First-principles data

r2SCAN-D4//ωB97X-D3(BJ) gives gas-phase HI activation by RhH(CO)3 through oxidative addition to yield RhH2I(CO)3 (remark: the same calculation in ωB97M-V missed its lab check on activation energies; part of the path wasn't followed, so the barrier may be higher) an enthalpy barrier at 298 K for the singlet channel relative to the free reactants of -30.6 kJ/mol.